## PbHg2ZnS4 [I-42m], keeping the CdHg2ZnS4 lattice
mBEEF results
computed bandgap energy: 1.0 eV